Computed values

Calculations on (NH₄)₂SrFe(CN)₆·2H₂O [C2/c, monoclinic] with r2SCAN+rVV10 yield a C46 of 7.5 GPa.
Calculations on WAl₂O₆ [P4₂/mnm, tetragonal] with DFT (r2SCAN) yield a C11 of 341 GPa, a C12 of 203 GPa, a C13 of 142 GPa, a C33 of 530 GPa, a C44 of 151 GPa and a C66 of 239 GPa.
Calculations on Al₄AgLa₅ [P4/mmm, tetragonal] with DFT (r2SCAN) yield a C11 of 69.8 GPa, a C12 of 37.3 GPa, a C13 of 43.7 GPa, a C33 of 66.7 GPa, a C44 of 38.7 GPa and a C66 of 47.8 GPa.
Calculations on Sn₂Co₂Ti [Pmmn, orthorhombic] with DFT (r2SCAN) yield a C11 of 240 GPa, a C12 of 90.2 GPa, a C13 of 72.3 GPa, a C22 of 232 GPa, a C23 of 91.5 GPa and a C33 of 240 GPa.
Calculations on LaRh2Ge2 [I4/mmm] with DFT (r2SCAN) yield a C11 of 215 GPa, a C12 of 94.2 GPa, a C13 of 90.4 GPa, a C33 of 157 GPa, a C44 of 79.9 GPa and a C66 of 96.4 GPa.
Calculations on Bi₂Zr₃Sb [Cmcm, orthorhombic] with r2SCAN+rVV10 yield a C44 of 42.3 GPa, a C55 of 76.6 GPa and a C66 of 75.6 GPa.
With DFT (r2SCAN), we obtain for Ru₂NiSc₃ [Cmmm, orthorhombic] a C11 of 224 GPa, a C12 of 110 GPa, a C13 of 83.9 GPa, a C22 of 222 GPa, a C23 of 87.3 GPa and a C33 of 253 GPa.
With DFT (r2SCAN), we obtain for IrVNb₂ [Ama2, orthorhombic] a C11 of 447 GPa, a C12 of 130 GPa, a C13 of 133 GPa, a C22 of 377 GPa, a C23 of 202 GPa and a C33 of 379 GPa.
With DFT (r2SCAN), we obtain for Sc3Ru2In [P4/mmm] a C11 of 214 GPa, a C12 of 66.7 GPa, a C13 of 84.2 GPa, a C33 of 137 GPa, a C44 of 57.7 GPa and a C66 of 55.5 GPa.
Calculations on LiNb4O6 [Pmmm] with DFT (r2SCAN) yield a C44 of 86.5 GPa, a C55 of 34.8 GPa and a C66 of 96.7 GPa.
Calculations on SrIrAs2 [Cmcm] with DFT (r2SCAN) yield a C11 of 131 GPa, a C12 of 50.7 GPa, a C13 of 74.9 GPa, a C22 of 151 GPa, a C23 of 71.4 GPa and a C33 of 148 GPa.
With r2SCAN+U, we obtain for CaCr₂P₄O₁₄ [P1, triclinic] a C45 of -14.1 GPa, a C46 of 6.7 GPa and a C56 of 4.1 GPa.